Relaxed structures from a DFT study of adsorbed atomic O on the (110) surface of NiAl (Pm-3m); unreconstructed, with the step along [1-11], on the vicinal (5 4 -1) surface with terraces 10.5 Å wide, one O per 9.9 Å of step

They can include metastable forms, forms that only their symmetry keeps from distorting, and reference structures, such as a clean host or a free molecule. Many lattices were held, and may come from another functional.

A slab (46 Al, 46 Ni and 1 O atoms), relaxed in PBEsol with the first 44 atoms held:
93
Lattice="9.9174 0 0 0 10.712 0 0 0 23.7" pbc="T T F"
Al 0.826 6.886 5.491
Ni 3.306 6.886 5.491
Al 5.785 6.886 5.491
Ni 8.264 6.886 5.491
Ni 1.653 9.182 5.932
Al 4.132 9.182 5.932
Ni 6.612 9.182 5.932
Al 9.091 9.182 5.932
Ni 0 0.765 6.374
Al 2.479 0.765 6.374
Ni 4.959 0.765 6.374
Al 7.438 0.765 6.374
Al 0.826 3.061 6.816
Ni 3.306 3.061 6.816
Al 5.785 3.061 6.816
Ni 8.264 3.061 6.816
Ni 1.653 5.356 7.258
Al 4.132 5.356 7.258
Ni 6.612 5.356 7.258
Al 9.091 5.356 7.258
Ni 0 7.651 7.699
Al 2.479 7.651 7.699
Ni 4.959 7.651 7.699
Al 7.438 7.651 7.699
Al 0.826 9.947 8.141
Ni 3.306 9.947 8.141
Al 5.785 9.947 8.141
Ni 8.264 9.947 8.141
Ni 1.653 1.53 8.583
Al 4.132 1.53 8.583
Ni 6.612 1.53 8.583
Al 9.091 1.53 8.583
Ni 0 3.826 9.025
Al 2.479 3.826 9.025
Ni 4.959 3.826 9.025
Al 7.438 3.826 9.025
Al 0.826 6.121 9.466
Ni 3.306 6.121 9.466
Al 5.785 6.121 9.466
Ni 8.264 6.121 9.466
Ni 1.653 8.417 9.908
Al 4.132 8.417 9.908
Ni 6.612 8.417 9.908
Al 9.091 8.417 9.908
Ni 0.003 0 10.338
Al 2.482 10.703 10.339
Ni 4.96 10.71 10.333
Al 7.443 10.703 10.337
Ni 3.315 2.287 10.75
Al 0.834 2.286 10.774
Al 5.795 2.293 10.767
Ni 8.273 2.275 10.759
Ni 1.616 4.598 11.232
Al 9.067 4.6 11.246
Al 4.107 4.601 11.254
Ni 6.564 4.587 11.25
Al 2.455 6.888 11.71
Ni 4.928 6.857 11.701
Al 7.414 6.872 11.675
Ni 9.903 6.867 11.724
Al 0.811 9.185 12.081
Ni 3.281 9.194 12.136
Al 5.772 9.173 12.067
Ni 8.257 9.176 12.115
Ni 1.679 0.732 12.547
Ni 6.609 0.739 12.523
Al 4.152 0.772 12.522
Al 9.11 0.747 12.551
Al 7.461 3.027 12.92
Ni 0.029 3.07 12.933
Al 2.496 3.057 12.908
Ni 4.986 3.059 12.951
Ni 8.211 5.348 13.461
Ni 3.275 5.375 13.474
Al 0.817 5.401 13.577
Al 5.777 5.402 13.59
Ni 1.516 7.725 13.838
Ni 6.554 7.728 13.766
Al 4.112 7.649 13.937
Al 8.964 7.596 13.926
Ni 4.995 9.947 14.177
Ni 9.872 9.881 14.263
Al 7.432 9.926 14.411
Al 2.625 10.012 14.498
Ni 8.266 1.512 14.631
Ni 3.314 1.562 14.606
Al 0.822 1.5 14.791
Al 5.781 1.456 14.838
Ni 1.721 3.69 14.984
Ni 6.676 3.657 14.985
Al 9.107 3.751 15.145
Al 4.154 3.776 15.156
O 1.385 9.023 15.272

A slab (46 Al, 46 Ni and 1 O atoms), relaxed in PBEsol with the first 44 atoms held:
93
Lattice="9.9174 0 0 0 10.712 0 0 0 23.7" pbc="T T F"
Al 0.826 6.886 5.491
Ni 3.306 6.886 5.491
Al 5.785 6.886 5.491
Ni 8.264 6.886 5.491
Ni 1.653 9.182 5.932
Al 4.132 9.182 5.932
Ni 6.612 9.182 5.932
Al 9.091 9.182 5.932
Ni 0 0.765 6.374
Al 2.479 0.765 6.374
Ni 4.959 0.765 6.374
Al 7.438 0.765 6.374
Al 0.826 3.061 6.816
Ni 3.306 3.061 6.816
Al 5.785 3.061 6.816
Ni 8.264 3.061 6.816
Ni 1.653 5.356 7.258
Al 4.132 5.356 7.258
Ni 6.612 5.356 7.258
Al 9.091 5.356 7.258
Ni 0 7.651 7.699
Al 2.479 7.651 7.699
Ni 4.959 7.651 7.699
Al 7.438 7.651 7.699
Al 0.826 9.947 8.141
Ni 3.306 9.947 8.141
Al 5.785 9.947 8.141
Ni 8.264 9.947 8.141
Ni 1.653 1.53 8.583
Al 4.132 1.53 8.583
Ni 6.612 1.53 8.583
Al 9.091 1.53 8.583
Ni 0 3.826 9.025
Al 2.479 3.826 9.025
Ni 4.959 3.826 9.025
Al 7.438 3.826 9.025
Al 0.826 6.121 9.466
Ni 3.306 6.121 9.466
Al 5.785 6.121 9.466
Ni 8.264 6.121 9.466
Ni 1.653 8.417 9.908
Al 4.132 8.417 9.908
Ni 6.612 8.417 9.908
Al 9.091 8.417 9.908
Ni 0.005 10.709 10.334
Al 2.483 10.706 10.339
Ni 4.956 10.701 10.343
Al 7.434 10.708 10.344
Al 0.839 2.284 10.773
Ni 3.319 2.284 10.754
Al 5.796 2.287 10.777
Ni 8.278 2.282 10.754
Ni 1.612 4.594 11.237
Ni 6.567 4.598 11.249
Al 4.108 4.609 11.25
Al 9.064 4.589 11.254
Al 2.456 6.876 11.678
Al 7.415 6.874 11.668
Ni 9.869 6.85 11.686
Ni 4.919 6.881 11.756
Al 0.802 9.179 12.078
Ni 3.273 9.166 12.103
Al 5.759 9.174 12.108
Ni 8.247 9.17 12.089
Ni 1.679 0.726 12.55
Al 4.143 0.76 12.541
Al 9.1 0.759 12.527
Ni 6.594 0.721 12.563
Al 7.467 3.032 12.926
Ni 0.046 3.054 12.943
Al 2.507 3.05 12.912
Ni 4.993 3.091 12.94
Ni 3.264 5.382 13.476
Ni 8.225 5.383 13.466
Al 0.812 5.396 13.579
Al 5.781 5.411 13.603
Ni 1.55 7.697 13.712
Ni 6.611 7.704 13.749
Al 9.058 7.657 13.975
Al 4.082 7.623 14.051
Ni 0.009 9.962 14.202
Ni 5.05 10.022 14.264
Al 7.487 9.926 14.406
Al 2.454 9.896 14.493
Ni 3.301 1.545 14.603
Ni 8.296 1.505 14.631
Al 5.811 1.516 14.833
Al 0.841 1.46 14.851
Ni 1.718 3.675 14.987
Ni 6.693 3.693 14.993
Al 9.116 3.754 15.141
Al 4.151 3.766 15.153
O 3.763 8.916 15.271

A slab (46 Al, 46 Ni and 1 O atoms), relaxed in PBEsol with the first 44 atoms held:
93
Lattice="9.9174 0 0 0 10.712 0 0 0 23.7" pbc="T T F"
Al 0.826 6.886 5.491
Ni 3.306 6.886 5.491
Al 5.785 6.886 5.491
Ni 8.264 6.886 5.491
Ni 1.653 9.182 5.932
Al 4.132 9.182 5.932
Ni 6.612 9.182 5.932
Al 9.091 9.182 5.932
Ni 0 0.765 6.374
Al 2.479 0.765 6.374
Ni 4.959 0.765 6.374
Al 7.438 0.765 6.374
Al 0.826 3.061 6.816
Ni 3.306 3.061 6.816
Al 5.785 3.061 6.816
Ni 8.264 3.061 6.816
Ni 1.653 5.356 7.258
Al 4.132 5.356 7.258
Ni 6.612 5.356 7.258
Al 9.091 5.356 7.258
Ni 0 7.651 7.699
Al 2.479 7.651 7.699
Ni 4.959 7.651 7.699
Al 7.438 7.651 7.699
Al 0.826 9.947 8.141
Ni 3.306 9.947 8.141
Al 5.785 9.947 8.141
Ni 8.264 9.947 8.141
Ni 1.653 1.53 8.583
Al 4.132 1.53 8.583
Ni 6.612 1.53 8.583
Al 9.091 1.53 8.583
Ni 0 3.826 9.025
Al 2.479 3.826 9.025
Ni 4.959 3.826 9.025
Al 7.438 3.826 9.025
Al 0.826 6.121 9.466
Ni 3.306 6.121 9.466
Al 5.785 6.121 9.466
Ni 8.264 6.121 9.466
Ni 1.653 8.417 9.908
Al 4.132 8.417 9.908
Ni 6.612 8.417 9.908
Al 9.091 8.417 9.908
Ni 0.012 10.697 10.344
Al 2.485 10.7 10.341
Ni 4.964 10.704 10.338
Al 7.444 10.705 10.335
Ni 3.306 2.299 10.75
Al 0.83 2.302 10.76
Al 5.784 2.299 10.763
Ni 8.262 2.283 10.752
Ni 6.567 4.597 11.236
Ni 1.618 4.613 11.264
Al 4.101 4.615 11.275
Al 9.066 4.593 11.254
Ni 0.001 6.849 11.721
Al 2.475 6.892 11.674
Ni 4.94 6.883 11.733
Al 7.44 6.871 11.664
Al 0.825 9.162 12.113
Ni 3.323 9.167 12.125
Al 5.792 9.19 12.097
Ni 8.252 9.161 12.102
Al 9.076 0.747 12.519
Ni 1.634 0.767 12.506
Al 4.123 0.789 12.508
Ni 6.594 0.765 12.519
Ni 0.024 3.025 12.936
Al 2.507 3.05 12.926
Al 7.464 3.047 12.923
Ni 5 3.073 12.945
Ni 8.217 5.386 13.48
Al 0.751 5.336 13.575
Ni 3.207 5.373 13.551
Al 5.788 5.394 13.557
Ni 1.601 7.655 13.828
Ni 6.642 7.697 13.756
Al 9.085 7.657 13.967
Al 4.264 7.758 14.044
Ni 4.936 10.034 14.183
Ni 9.883 9.976 14.197
Al 7.42 9.925 14.403
Al 2.452 9.951 14.36
Ni 3.302 1.493 14.626
Ni 8.254 1.505 14.62
Al 0.804 1.43 14.841
Al 5.79 1.474 14.847
O 3.016 6.82 14.863
Ni 1.685 3.604 14.994
Ni 6.659 3.678 14.988
Al 4.136 3.7 15.159
Al 9.089 3.734 15.154

A slab (46 Al, 46 Ni and 1 O atoms), relaxed in PBEsol with the first 44 atoms held:
93
Lattice="9.9174 0 0 0 10.712 0 0 0 23.7" pbc="T T F"
Al 0.826 6.886 5.491
Ni 3.306 6.886 5.491
Al 5.785 6.886 5.491
Ni 8.264 6.886 5.491
Ni 1.653 9.182 5.932
Al 4.132 9.182 5.932
Ni 6.612 9.182 5.932
Al 9.091 9.182 5.932
Ni 0 0.765 6.374
Al 2.479 0.765 6.374
Ni 4.959 0.765 6.374
Al 7.438 0.765 6.374
Al 0.826 3.061 6.816
Ni 3.306 3.061 6.816
Al 5.785 3.061 6.816
Ni 8.264 3.061 6.816
Ni 1.653 5.356 7.258
Al 4.132 5.356 7.258
Ni 6.612 5.356 7.258
Al 9.091 5.356 7.258
Ni 0 7.651 7.699
Al 2.479 7.651 7.699
Ni 4.959 7.651 7.699
Al 7.438 7.651 7.699
Al 0.826 9.947 8.141
Ni 3.306 9.947 8.141
Al 5.785 9.947 8.141
Ni 8.264 9.947 8.141
Ni 1.653 1.53 8.583
Al 4.132 1.53 8.583
Ni 6.612 1.53 8.583
Al 9.091 1.53 8.583
Ni 0 3.826 9.025
Al 2.479 3.826 9.025
Ni 4.959 3.826 9.025
Al 7.438 3.826 9.025
Al 0.826 6.121 9.466
Ni 3.306 6.121 9.466
Al 5.785 6.121 9.466
Ni 8.264 6.121 9.466
Ni 1.653 8.417 9.908
Al 4.132 8.417 9.908
Ni 6.612 8.417 9.908
Al 9.091 8.417 9.908
Ni 0.012 0 10.336
Al 2.486 10.703 10.343
Ni 4.963 10.688 10.344
Al 7.444 10.694 10.338
Ni 8.266 2.286 10.738
Al 0.832 2.313 10.768
Ni 3.311 2.288 10.752
Al 5.787 2.276 10.763
Al 4.105 4.593 11.244
Ni 6.558 4.578 11.234
Al 9.065 4.594 11.246
Ni 1.6 4.631 11.294
Ni 4.944 6.846 11.695
Ni 9.884 6.847 11.687
Al 2.462 6.886 11.7
Al 7.424 6.864 11.685
Al 0.815 9.182 12.087
Ni 3.28 9.158 12.139
Al 5.774 9.162 12.095
Ni 8.278 9.151 12.132
Ni 6.615 0.726 12.52
Ni 1.64 0.784 12.507
Al 4.139 0.759 12.526
Al 9.092 0.783 12.501
Al 2.517 3.047 12.925
Al 7.461 3.011 12.909
Ni 5.002 3.055 12.938
Ni 0.041 3.094 12.968
Ni 8.19 5.301 13.409
Ni 3.293 5.365 13.436
Al 5.775 5.403 13.593
Al 0.839 5.438 13.744
Ni 6.585 7.711 13.783
Ni 1.722 7.834 13.819
Al 9.007 7.643 14.024
Al 4.141 7.651 13.978
Ni 4.965 9.963 14.204
Ni 9.877 10.02 14.157
Al 7.425 9.914 14.428
Al 2.502 9.996 14.397
Ni 3.329 1.517 14.625
Ni 8.262 1.475 14.618
Al 5.786 1.462 14.833
Al 0.825 1.44 14.853
O 0.443 6.827 14.867
Ni 1.721 3.603 14.999
Ni 6.672 3.66 14.968
Al 4.141 3.771 15.135
Al 9.084 3.69 15.162

A slab (46 Al, 46 Ni and 1 O atoms), relaxed in PBEsol with the first 44 atoms held:
93
Lattice="9.9174 0 0 0 10.712 0 0 0 23.7" pbc="T T F"
Al 0.826 6.886 5.491
Ni 3.306 6.886 5.491
Al 5.785 6.886 5.491
Ni 8.264 6.886 5.491
Ni 1.653 9.182 5.932
Al 4.132 9.182 5.932
Ni 6.612 9.182 5.932
Al 9.091 9.182 5.932
Ni 0 0.765 6.374
Al 2.479 0.765 6.374
Ni 4.959 0.765 6.374
Al 7.438 0.765 6.374
Al 0.826 3.061 6.816
Ni 3.306 3.061 6.816
Al 5.785 3.061 6.816
Ni 8.264 3.061 6.816
Ni 1.653 5.356 7.258
Al 4.132 5.356 7.258
Ni 6.612 5.356 7.258
Al 9.091 5.356 7.258
Ni 0 7.651 7.699
Al 2.479 7.651 7.699
Ni 4.959 7.651 7.699
Al 7.438 7.651 7.699
Al 0.826 9.947 8.141
Ni 3.306 9.947 8.141
Al 5.785 9.947 8.141
Ni 8.264 9.947 8.141
Ni 1.653 1.53 8.583
Al 4.132 1.53 8.583
Ni 6.612 1.53 8.583
Al 9.091 1.53 8.583
Ni 0 3.826 9.025
Al 2.479 3.826 9.025
Ni 4.959 3.826 9.025
Al 7.438 3.826 9.025
Al 0.826 6.121 9.466
Ni 3.306 6.121 9.466
Al 5.785 6.121 9.466
Ni 8.264 6.121 9.466
Ni 1.653 8.417 9.908
Al 4.132 8.417 9.908
Ni 6.612 8.417 9.908
Al 9.091 8.417 9.908
Al 2.475 0.001 10.346
Al 7.431 10.703 10.335
Ni 9.913 10.709 10.333
Ni 4.954 0.005 10.351
Ni 8.267 2.283 10.742
Al 0.831 2.295 10.776
Ni 3.312 2.288 10.76
Al 5.787 2.295 10.768
Ni 1.62 4.6 11.239
Ni 6.584 4.601 11.23
Al 4.115 4.602 11.257
Al 9.082 4.588 11.258
Ni 9.902 6.845 11.712
Al 2.469 6.879 11.687
Ni 4.932 6.861 11.71
Al 7.428 6.881 11.682
Al 0.818 9.17 12.072
Ni 3.294 9.184 12.093
Al 5.768 9.183 12.098
Ni 8.258 9.172 12.107
Ni 6.605 0.757 12.527
Al 9.077 0.754 12.517
Ni 1.62 0.763 12.554
Al 4.118 0.775 12.566
Al 2.512 3.052 12.916
Ni 4.991 3.063 12.95
Al 7.462 3.052 12.894
Ni 0.049 3.032 12.98
Ni 3.261 5.387 13.491
Ni 8.249 5.383 13.463
Al 0.838 5.388 13.619
Al 5.81 5.427 13.555
Ni 1.622 7.718 13.769
Ni 6.588 7.734 13.773
Al 9.066 7.641 13.977
Al 4.112 7.664 13.968
Ni 9.908 9.915 14.164
Ni 4.943 9.963 14.212
Al 2.477 9.921 14.367
Al 7.436 9.931 14.41
Ni 8.215 1.53 14.598
Ni 3.338 1.578 14.729
Al 5.778 1.468 14.842
Al 0.663 1.357 14.89
Ni 1.848 3.66 15.035
Ni 6.676 3.677 14.97
Al 9.071 3.768 15.122
Al 4.259 3.875 15.133
O 1.897 2.002 15.973

A slab (46 Al, 46 Ni and 1 O atoms), relaxed in PBEsol with the first 44 atoms held:
93
Lattice="9.9174 0 0 0 10.712 0 0 0 23.7" pbc="T T F"
Al 0.826 6.886 5.491
Ni 3.306 6.886 5.491
Al 5.785 6.886 5.491
Ni 8.264 6.886 5.491
Ni 1.653 9.182 5.932
Al 4.132 9.182 5.932
Ni 6.612 9.182 5.932
Al 9.091 9.182 5.932
Ni 0 0.765 6.374
Al 2.479 0.765 6.374
Ni 4.959 0.765 6.374
Al 7.438 0.765 6.374
Al 0.826 3.061 6.816
Ni 3.306 3.061 6.816
Al 5.785 3.061 6.816
Ni 8.264 3.061 6.816
Ni 1.653 5.356 7.258
Al 4.132 5.356 7.258
Ni 6.612 5.356 7.258
Al 9.091 5.356 7.258
Ni 0 7.651 7.699
Al 2.479 7.651 7.699
Ni 4.959 7.651 7.699
Al 7.438 7.651 7.699
Al 0.826 9.947 8.141
Ni 3.306 9.947 8.141
Al 5.785 9.947 8.141
Ni 8.264 9.947 8.141
Ni 1.653 1.53 8.583
Al 4.132 1.53 8.583
Ni 6.612 1.53 8.583
Al 9.091 1.53 8.583
Ni 0 3.826 9.025
Al 2.479 3.826 9.025
Ni 4.959 3.826 9.025
Al 7.438 3.826 9.025
Al 0.826 6.121 9.466
Ni 3.306 6.121 9.466
Al 5.785 6.121 9.466
Ni 8.264 6.121 9.466
Ni 1.653 8.417 9.908
Al 4.132 8.417 9.908
Ni 6.612 8.417 9.908
Al 9.091 8.417 9.908
Ni 4.958 0 10.339
Ni 0.003 10.71 10.336
Al 2.481 10.71 10.347
Al 7.438 10.71 10.343
Ni 8.282 2.287 10.744
Al 0.846 2.288 10.771
Ni 3.334 2.294 10.767
Al 5.802 2.293 10.77
Ni 1.637 4.592 11.247
Ni 6.589 4.608 11.226
Al 9.082 4.607 11.245
Al 4.12 4.605 11.256
Al 2.47 6.872 11.694
Ni 4.936 6.855 11.722
Al 7.429 6.886 11.683
Ni 9.902 6.873 11.695
Al 0.812 9.186 12.099
Ni 3.293 9.169 12.093
Al 5.769 9.174 12.086
Ni 8.239 9.192 12.109
Al 9.098 0.77 12.526
Ni 1.676 0.758 12.569
Al 4.141 0.763 12.553
Ni 6.593 0.755 12.55
Al 2.524 3.031 12.93
Al 7.487 3.04 12.897
Ni 0.044 3.075 12.924
Ni 5.027 3.089 12.938
Ni 3.265 5.356 13.507
Ni 8.246 5.399 13.458
Al 0.814 5.419 13.568
Al 5.791 5.409 13.58
Ni 1.619 7.717 13.774
Ni 6.584 7.72 13.778
Al 4.102 7.654 13.975
Al 9.067 7.662 13.967
Ni 4.965 9.938 14.186
Ni 9.88 9.963 14.205
Al 2.458 9.888 14.399
Al 7.423 9.921 14.434
Ni 8.259 1.502 14.625
Ni 3.227 1.433 14.676
Al 0.784 1.46 14.829
Al 5.813 1.453 14.911
Ni 6.767 3.714 14.928
Ni 1.679 3.688 14.956
Al 9.13 3.748 15.142
Al 4.135 3.751 15.171
O 4.555 2.204 15.979

A slab (46 Al, 46 Ni and 1 O atoms), relaxed in PBEsol with the first 44 atoms held:
93
Lattice="9.9174 0 0 0 10.712 0 0 0 23.7" pbc="T T F"
Al 0.826 6.886 5.491
Ni 3.306 6.886 5.491
Al 5.785 6.886 5.491
Ni 8.264 6.886 5.491
Ni 1.653 9.182 5.932
Al 4.132 9.182 5.932
Ni 6.612 9.182 5.932
Al 9.091 9.182 5.932
Ni 0 0.765 6.374
Al 2.479 0.765 6.374
Ni 4.959 0.765 6.374
Al 7.438 0.765 6.374
Al 0.826 3.061 6.816
Ni 3.306 3.061 6.816
Al 5.785 3.061 6.816
Ni 8.264 3.061 6.816
Ni 1.653 5.356 7.258
Al 4.132 5.356 7.258
Ni 6.612 5.356 7.258
Al 9.091 5.356 7.258
Ni 0 7.651 7.699
Al 2.479 7.651 7.699
Ni 4.959 7.651 7.699
Al 7.438 7.651 7.699
Al 0.826 9.947 8.141
Ni 3.306 9.947 8.141
Al 5.785 9.947 8.141
Ni 8.264 9.947 8.141
Ni 1.653 1.53 8.583
Al 4.132 1.53 8.583
Ni 6.612 1.53 8.583
Al 9.091 1.53 8.583
Ni 0 3.826 9.025
Al 2.479 3.826 9.025
Ni 4.959 3.826 9.025
Al 7.438 3.826 9.025
Al 0.826 6.121 9.466
Ni 3.306 6.121 9.466
Al 5.785 6.121 9.466
Ni 8.264 6.121 9.466
Ni 1.653 8.417 9.908
Al 4.132 8.417 9.908
Ni 6.612 8.417 9.908
Al 9.091 8.417 9.908
Al 2.476 -0.001 10.349
Ni 0.005 10.71 10.335
Ni 4.962 10.704 10.336
Al 7.44 10.701 10.328
Ni 8.268 2.287 10.738
Al 0.832 2.296 10.776
Ni 3.308 2.297 10.76
Al 5.788 2.291 10.751
Ni 1.615 4.59 11.24
Ni 6.591 4.597 11.244
Al 9.074 4.605 11.25
Al 4.113 4.599 11.258
Ni 4.93 6.845 11.715
Al 2.466 6.881 11.691
Al 7.43 6.868 11.699
Ni 9.899 6.872 11.7
Al 0.805 9.193 12.105
Ni 3.276 9.184 12.113
Al 5.762 9.161 12.093
Ni 8.242 9.177 12.096
Ni 6.595 0.732 12.497
Al 4.133 0.758 12.513
Al 9.098 0.762 12.507
Ni 1.643 0.787 12.565
Ni 5.013 3.045 12.919
Al 7.467 3.025 12.898
Al 2.509 3.052 12.942
Ni 0.015 3.075 12.952
Ni 8.265 5.34 13.509
Ni 3.264 5.378 13.491
Al 0.825 5.42 13.557
Al 5.798 5.406 13.576
Ni 1.614 7.742 13.784
Ni 6.585 7.714 13.782
Al 4.103 7.653 13.972
Al 9.067 7.665 13.973
Ni 4.932 9.947 14.194
Ni 9.889 9.993 14.221
Al 2.457 9.935 14.432
Al 7.414 9.901 14.414
Ni 8.213 1.451 14.549
Ni 3.331 1.48 14.597
Al 5.776 1.432 14.835
Al 0.807 1.489 14.927
Ni 6.657 3.641 14.957
Ni 1.86 3.806 15.025
Al 4.218 3.746 15.119
Al 9.033 3.679 15.212
O 0.506 2.914 16.063

A slab (46 Al, 46 Ni and 1 O atoms), relaxed in PBEsol with the first 44 atoms held:
93
Lattice="9.9174 0 0 0 10.712 0 0 0 23.7" pbc="T T F"
Al 0.826 6.886 5.491
Ni 3.306 6.886 5.491
Al 5.785 6.886 5.491
Ni 8.264 6.886 5.491
Ni 1.653 9.182 5.932
Al 4.132 9.182 5.932
Ni 6.612 9.182 5.932
Al 9.091 9.182 5.932
Ni 0 0.765 6.374
Al 2.479 0.765 6.374
Ni 4.959 0.765 6.374
Al 7.438 0.765 6.374
Al 0.826 3.061 6.816
Ni 3.306 3.061 6.816
Al 5.785 3.061 6.816
Ni 8.264 3.061 6.816
Ni 1.653 5.356 7.258
Al 4.132 5.356 7.258
Ni 6.612 5.356 7.258
Al 9.091 5.356 7.258
Ni 0 7.651 7.699
Al 2.479 7.651 7.699
Ni 4.959 7.651 7.699
Al 7.438 7.651 7.699
Al 0.826 9.947 8.141
Ni 3.306 9.947 8.141
Al 5.785 9.947 8.141
Ni 8.264 9.947 8.141
Ni 1.653 1.53 8.583
Al 4.132 1.53 8.583
Ni 6.612 1.53 8.583
Al 9.091 1.53 8.583
Ni 0 3.826 9.025
Al 2.479 3.826 9.025
Ni 4.959 3.826 9.025
Al 7.438 3.826 9.025
Al 0.826 6.121 9.466
Ni 3.306 6.121 9.466
Al 5.785 6.121 9.466
Ni 8.264 6.121 9.466
Ni 1.653 8.417 9.908
Al 4.132 8.417 9.908
Ni 6.612 8.417 9.908
Al 9.091 8.417 9.908
Ni 4.962 0.001 10.339
Ni 0.008 10.705 10.334
Al 2.489 10.698 10.342
Al 7.444 10.709 10.329
Ni 8.279 2.289 10.749
Al 0.845 2.298 10.766
Ni 3.33 2.269 10.761
Al 5.796 2.297 10.777
Ni 1.641 4.612 11.277
Al 4.128 4.595 11.253
Ni 6.572 4.602 11.259
Al 9.081 4.602 11.256
Al 2.457 6.909 11.665
Ni 4.944 6.877 11.731
Al 7.422 6.884 11.677
Ni 9.88 6.878 11.688
Al 0.818 9.185 12.088
Ni 3.305 9.168 12.132
Al 5.77 9.187 12.084
Ni 8.255 9.189 12.093
Ni 1.672 0.746 12.524
Ni 6.63 0.742 12.514
Al 9.113 0.756 12.523
Al 4.153 0.755 12.556
Ni 0.043 3.044 12.937
Al 2.52 3.025 12.916
Al 7.488 3.032 12.911
Ni 5.021 3.062 12.989
Ni 3.108 5.371 13.352
Ni 8.224 5.394 13.467
Al 0.754 5.419 13.601
Al 5.817 5.42 13.626
Ni 6.598 7.764 13.739
Ni 1.622 7.744 13.771
Al 9.065 7.662 13.974
Al 4.122 7.569 14.112
Ni 4.959 9.918 14.22
Ni 0.006 9.956 14.199
Al 2.495 9.934 14.428
Al 7.451 9.922 14.421
Ni 8.29 1.478 14.619
Ni 3.329 1.551 14.657
Al 0.83 1.436 14.84
Al 5.796 1.421 14.834
O 4.407 5.798 14.871
Ni 1.681 3.639 14.962
Ni 6.691 3.59 14.966
Al 9.094 3.74 15.136
Al 4.122 3.914 15.146

A slab (46 Al, 46 Ni and 1 O atoms), relaxed in PBEsol with the first 44 atoms held:
93
Lattice="9.9174 0 0 0 10.712 0 0 0 23.7" pbc="T T F"
Al 0.826 6.886 5.491
Ni 3.306 6.886 5.491
Al 5.785 6.886 5.491
Ni 8.264 6.886 5.491
Ni 1.653 9.182 5.932
Al 4.132 9.182 5.932
Ni 6.612 9.182 5.932
Al 9.091 9.182 5.932
Ni 0 0.765 6.374
Al 2.479 0.765 6.374
Ni 4.959 0.765 6.374
Al 7.438 0.765 6.374
Al 0.826 3.061 6.816
Ni 3.306 3.061 6.816
Al 5.785 3.061 6.816
Ni 8.264 3.061 6.816
Ni 1.653 5.356 7.258
Al 4.132 5.356 7.258
Ni 6.612 5.356 7.258
Al 9.091 5.356 7.258
Ni 0 7.651 7.699
Al 2.479 7.651 7.699
Ni 4.959 7.651 7.699
Al 7.438 7.651 7.699
Al 0.826 9.947 8.141
Ni 3.306 9.947 8.141
Al 5.785 9.947 8.141
Ni 8.264 9.947 8.141
Ni 1.653 1.53 8.583
Al 4.132 1.53 8.583
Ni 6.612 1.53 8.583
Al 9.091 1.53 8.583
Ni 0 3.826 9.025
Al 2.479 3.826 9.025
Ni 4.959 3.826 9.025
Al 7.438 3.826 9.025
Al 0.826 6.121 9.466
Ni 3.306 6.121 9.466
Al 5.785 6.121 9.466
Ni 8.264 6.121 9.466
Ni 1.653 8.417 9.908
Al 4.132 8.417 9.908
Ni 6.612 8.417 9.908
Al 9.091 8.417 9.908
Ni 4.971 0.007 10.329
Al 7.448 0.002 10.325
Ni 0.014 10.698 10.336
Al 2.489 10.702 10.338
Ni 3.32 2.284 10.748
Ni 8.286 2.298 10.749
Al 0.846 2.283 10.77
Al 5.804 2.308 10.761
Ni 1.627 4.585 11.237
Al 4.119 4.6 11.242
Ni 6.575 4.62 11.252
Al 9.078 4.611 11.264
Al 2.463 6.882 11.695
Al 7.423 6.891 11.688
Ni 4.909 6.876 11.751
Ni 9.916 6.871 11.756
Al 0.82 9.172 12.1
Ni 3.316 9.187 12.106
Al 5.777 9.192 12.078
Ni 8.248 9.201 12.091
Ni 1.673 0.707 12.542
Al 4.155 0.773 12.516
Ni 6.638 0.782 12.496
Al 9.106 0.779 12.509
Ni 0.061 3.048 12.94
Al 2.522 3.025 12.916
Ni 5.02 3.068 12.935
Al 7.484 3.057 12.921
Ni 3.293 5.345 13.425
Ni 8.216 5.395 13.484
Al 0.82 5.368 13.577
Al 5.779 5.419 13.612
Ni 1.523 7.663 13.798
Ni 6.561 7.752 13.775
Al 9.017 7.675 13.965
Al 4.118 7.652 14.077
Ni 5.022 10.021 14.157
Ni 9.881 10.007 14.175
Al 7.443 9.944 14.417
Al 2.501 9.945 14.493
Ni 3.335 1.503 14.623
Ni 8.287 1.513 14.618
Al 0.841 1.457 14.849
Al 5.81 1.484 14.84
Ni 1.731 3.652 14.979
Ni 6.692 3.679 14.985
Al 4.153 3.756 15.139
Al 9.117 3.751 15.14
O 2.809 8.292 15.145
